Calculated properties

r²SCAN+U+rVV10 gives KTlFe2Br8 [#2] an average spin moment per Fe atom including induced moments of 5 μ_B.
r²SCAN+U predicts that monoclinic iron orthoniobate [#13] has an average spin moment per Fe atom including induced moments of 5 μ_B.